DFT results

MACE-MPA-0 (machine-learned potential) predicts that CoNi₃Ge₂Si₂ (Pm) has a bulk modulus of 155 GPa.
MACE-MPA-0 (machine-learned potential) gives ordered Ta₀.₅Nb₀.₅C (P-6m2) a bulk modulus of 285 GPa.